Computed values

Q: What does DFT (PBE) give for MgFeO2 (R-3m) (+2% uniaxial strain along [1-100])?
A: The average volume per atom is 9.9 A^3/atom.

Task: estimate the PET-OMat-S (machine-learned potential) result for ilmenite silver bismuthate (+3.6% [0001] uniaxial strain).
Answer: E_strained − E_unstrained 3.341 meV per atom and uniaxial stress (tension positive) 1.899 GPa

Task: estimate the r2SCAN meta-GGA result for KMgBiH6 (P3m1).
Answer: shear modulus (VRH average) 6.69 GPa, polycrystalline Young's modulus (Hill) 16.45 GPa, c11 19.48 GPa, c12 5.19 GPa and c13 4.70 GPa

Task: estimate the DFT (PBE) result for NbBi (No. 109) (+1.6% biaxial strain parallel to (001)) (remark: without LO-TO splitting).
Answer: highest Γ-point phonon frequency 193 cm⁻¹